Computed values

Q: What does PET-MAD corrected by r2SCAN, by classical dynamics give for Cu2W4O13 [P1] (element: Cu, temperature: 600, vacancies: 0) (remark: an upper limit)?
A: The log₁₀ D*_Cu (600 K, perfect crystal, MD with DFT-corrected potential, value or upper limit) is -5.89 cm²/s and the log₁₀ σ_Cu (ionic, 600 K, perfect crystal, MD with DFT-corrected potential, value or upper limit) is -1.13 S/cm.